DFT results

3R-MoS2 (space group R3m), sheet, 1L by LAK → electron affinity χ 4.35 eV [measured: MoS2 (P63/mmc): electron affinity = 4 eV]
θ-Al2O3, (100) facet, t_film = 5.8 Å by PBE → surface energy γ 0.56 J/m^2 [measured: Al2O3 (phase not stated): mean surface energy = 0.905 J/m² (polycrystal)]
Pb5Se4Te (space group C2/m), neutral Se-on-Pb antisite (site 1 of 3), vs. pure elements, 30 atoms/cell by LDA → E_form 1.99 eV
indium gallium nitride InGaN2 (space group P3m1), neutral In vacancy (site 1 of 3), vs. pure elements, 36 atoms/cell by r2SCAN (remark: doubtful: it includes the strain energy of another functional's geometry) → E_form 6.08 eV
intermetallic NiAl2In (space group P2/m) by PET-OMat-S (machine-learned potential) → formation energy 0.00 eV/atom
rock-salt PbTe (space group Fm-3m) by HSE06 → calculated largest gap near EF 1.062 eV, calculated energy of the lowest unoccupied state relative to the highest occupied state 1.062 eV [measured: band gap = 0.29 eV (NaCl type, at L)]
InTe (space group I4/mcm), (101) surface, 10.8 Å film by HSEsol → electron affinity χ 4.26 eV
intermetallic CoCu3Sn4 (space group P-3m1), (10-10) facet, t_film = 10.4 Å by SevenNet-l3i5 (machine-learned potential) → surface energy γ 0.74 J/m^2
Al6AsP5 (space group Cm) by PET-OMat-S (machine-learned potential) → K0 80 GPa
GaIn2Al3Te3Se3, sheet by r2SCAN → formation energy -0.61 eV/atom
intermetallic Mo6IrAu (space group Pm-3) by PBE → cell parameter a 5.024 Å
L12 YPt3 (space group Pm-3m), neutral Pt-on-Y antisite, 32-atom cell, Pt-rich by PET-OMat-S (machine-learned potential) → E_form 0.56 eV